MACE-MPA-0 (machine-learned potential) run on InGaAl2O6 in Cm, monoclinic finished: atomic volume = 11.2 Å³ per atom
DFT (PBE) run on MgCd2ZnTe4 in Cm, monoclinic finished: lowest zone-centre optic mode frequency (negative when imaginary) = 33.50 1/cm
DFT (PBE) run on Ni in Fm-3m, (001) surface, 10.5 Å film finished: average DOS within approximately ±0.2 eV of the Fermi level = 1.692 states/eV per atom, near-EF spin polarization = -80.07 %, highest spin moment of any atom = 0.743 Bohr magnetons
SevenNet-0+D3(BJ) (machine-learned potential) run on ZrTi3S8 in Cm, monoclinic finished: atomic volume = 19.7 Å³ per atom
HSEsol run on GeAsSe, neutral Se vacancy in a sheet, 24-atom cell finished: calculated max. energy gap near EF = 1.970 eV, calculated HOMO-LUMO energy gap ΔEHL = 1.970 eV
r2SCAN meta-GGA run on GeSiP2(0 1 0) surface in Cm, monoclinic, film thickness 8.6 Å finished: average DOS within approximately ±0.2 eV of the Fermi level = 0.234 states/eV per atom
DFT (PBEsol) run on Sc4InN5 in R-3m finished: GH = 139.1 GPa, VRH-averaged elastic modulus E = 340.9 GPa, C11 = 415.5 GPa, C12 = 109.3 GPa
DFT (PBEsol) run on B1 baria, Cl substitutional on O, sublattice concentration 1/16 (remark: doubtful: the moment doesn't fit the electron count, so bands are partly filled on this k-mesh) finished: total spin moment per cell = 0.778 Bohr magnetons, highest spin moment of any atom = 0.012 Bohr magnetons
PBEsol+U run on MgNiO2(10-10) surface in R-3m, rhombohedral, film thickness 3.5 Å finished: highest spin moment of any atom = 1.699 Bohr magnetons
DFT (PBE) run on Ti12AlIn3N4 in Im-3m, cubic finished: atomic volume = 14.6 Å³ per atom
r²SCAN+D3(BJ)-ATM run on HfZrSn2S8 in Pm, monoclinic, two-dimensional (2D) nanosheet, 1-layer-thick film finished: ΔHf = -1.15 eV per atom
DFT (PBEsol) run on CsAg3S2(1 0 0) surface in C2/m, monoclinic, film thickness 7.3 Å finished: electron affinity (EA) = 3.18 eV
r²SCAN+rVV10 run on rutile MnF2 in P42/mnm, neutral Mn vacancy, 24-atom cell (remark: doubtful: the moment doesn't fit the electron count, so bands are partly filled on this k-mesh) finished: total spin moment per cell = 3.351 Bohr magnetons, highest spin moment of any atom = 4.228 Bohr magnetons
PET-OMat-S (machine-learned potential) run on In2Ga3As4Sb(0 1 0) surface in Cm, monoclinic, film thickness 6.3 Å finished: surface energy γ = 0.48 J/m2
DFT (PBE) run on Sn2GeSeTe2(11-20) surface in P3m1, trigonal, film thickness 6.5 Å finished: valence band maximum below the vacuum level = 4.69 eV
HSE06@PBE run on HfGeO4 in I41/a, (001) surface, 10.5 Å film finished: valence band maximum below the vacuum level = 8.87 eV
HSE06@PBE run on wurtzite GaAs in P63mc, (10-10) surface, 3.4 Å film finished: valence band maximum below the vacuum level = 5.66 eV; vs observed: GaAs (F-43m): ionisation energy = 5.56 eV
PBEsol+D3(BJ) run on cubic trisodium bismuthide(1 1 0) surface, film thickness 10.8 Å (remark: doubtful: it includes the strain energy of another functional's geometry) finished: surface energy γ = 0.59 J/m2
r2SCAN meta-GGA run on Ga2AsN in Cm, monoclinic finished: atomic volume = 16.2 Å³ per atom
DFT (PBEsol) run on In4YGaAl6N12 in P1, triclinic, neutral antisite Ga on the In sublattice (site 1 of 4), 24-atom cell, chemical potentials of the pure elements finished: ΔEf = -0.99 eV
r2SCAN meta-GGA run on HfNbCN(11-20) surface in R3m, rhombohedral, film thickness 8.0 Å (remark: doubtful: it includes the strain energy of another functional's geometry) finished: surface energy γ = 3.09 J/m2
DFT-LDA run on CoNiAlAs(0 1 0) surface in Pmc21, orthorhombic, film thickness 11.4 Å finished: average DOS within approximately ±0.2 eV of the Fermi level = 0.460 states/eV per atom
DFT-LDA run on TaNb2MoAl12 in Pmmm, orthorhombic finished: average DOS within approximately ±0.4 eV of the Fermi level = 0.266 states/eV per atom
PET-MAD-S 1.6 (machine-learned potential) run on HfSn3Te2S6, two-dimensional (2D) nanosheet finished: E_mix (reference: HfSn3S8 and HfSn3Te8 sheets of the same type) = 6.213 meV/atom
DFT (PBEsol) run on CeIr2P2(1 0 0) surface in P4/nmm, tetragonal, film thickness 6.2 Å finished: work function φ = 4.04 eV
DFT (PBE) run on Al2AsSb in P-4m2, neutral Sb-on-As antisite, 32-atom cell, from the pure elements finished: ΔEf = 0.64 eV
vdW-DF-cx run on rhombohedral boron nitride, two-dimensional (2D) nanosheet, 1-layer-thick film finished: cleaving energy = 0.54 J/m2
r2SCAN meta-GGA run on Cs2YAgF6(1 1 0) surface in Fm-3m, cubic, film thickness 6.6 Å finished: electron affinity (EA) = 2.75 eV
DFT (PBEsol) run on YScGa4N6 in Cm, monoclinic finished: bulk modulus K = 165 GPa
DFT (PBEsol) run on InAlN2 in Cm, monoclinic, O substitutional on N (site 4 of 6), sublattice concentration 1/18 finished: lattice parameter a = 12.21 Å, cell length b = 3.306 Å, c-axis length = 7.941 Å, average distance from the dopant site to its 4 nearest neighbors = 2.075 Å, atomic volume change ΔΩ/Ω0 = 0.632 %
rSCAN run on Hf3CN2 in P2/m finished: average DOS within approximately ±0.4 eV of the Fermi level = 0.242 states/eV per atom
RPBE run on BiRuO3 in R3c, rhombohedral finished: average DOS within approximately ±0.2 eV of the Fermi level = 0.670 states/eV per atom